Computed values

* Mo-substitutional Pt in freestanding ML 2H-MoS2: r2SCAN+rVV10 + SOC (remark: its spin or shape changed in this method; such values missed their lab check) trap level E_t − E_v (0/+1) 0.30 eV, trap depth E_c − E_t (0/+1) 1.43 eV, position of the +1/0 defect transition level relative to E_vac -5.83 eV, trap level E_t − E_v (-1/0) 1.33 eV, trap depth E_c − E_t (-1/0) 0.40 eV, position of the 0/-1 defect transition level relative to E_vac -4.80 eV